Formula	Space group	Theory	Result
monoclinic Al1 Cs1 O6 Ti2	C2/m	r²SCAN+rVV10	net spin moment 0.00 μ_B/atom
trigonal Al1 H1 Si1 Sr1	P3m1	AFQMC on cohesion (with the RPA's size correction)	E_coh (AFQMC) 3.58 eV/atom; ratio of the correlation contribution to the total cohesive energy 35 %